First-principles data

| Compound | Space group | System | experiment | Functional | Computed smallest direct gap [eV] |
|---|---|---|---|---|---|
| CaF2 | Fm-3m | - | smallest direct gap = 11.7 eV (fluorite, single crystal, Γ15-Γ1 interband transition, above exciton peak, reflection spectra) | GW (G0W0 from PBE) | 10.90 |
| rock-salt strontium selenide | Fm-3m | - | smallest direct gap = 4.47 eV (NaCl structure, 2 K, at X) | GW (G0W0 from PBE) | 4.096 |
| rock-salt MgSe | Fm-3m | - | MgSe (zinc blende, F-43m): band gap = 4.05 eV (300 K) | GW (G0W0 from PBE) | 3.934 |
| NaPF6 | Fm-3m | +1.5% biaxial strain in the (001) plane | - | HSE06@PBE | 9.734 |